| formula | system | functional | remark | result |
|---|---|---|---|---|
| the aqueous cleavage of the In-O bond of InF2(H2O)-OIn(OH)2(H2O) (a cluster model of In2O3) by HCl | 3 further explicit waters, etchant at 1 mol/L, its parts already together, a path on which the metal first binds the new group | PBE0-D3(BJ)/SMD//B3LYP-D4 | this method missed its lab check; the change with temperature is unreliable; the metal has fewer neighbors than in many solids, so may react far more easily than its film; the metal may hold too few waters; ωB97M-V's barriers on metals are below measured ones; forms with a further bridge, which can be much lower, were left out | log10 of the Eyring rate per bond in s⁻¹ (80 °C, 1 mol/L of preassociated etchant) 8.0 |
| Si-Si cleavage reaction between F⁻(aq) and the SiH(SiH3)2-SiH3 cluster model of silicon | extra explicit H2O: 6, etchant: 1 mol/L, pathway: direct, no adduct | ωB97M-V/C-PCM//B3LYP-D4 | this method missed its lab check; the change with temperature is unreliable | log10 of the Eyring rate per bond in s⁻¹ (80 °C, 1 mol/L of etchant) -5.1 |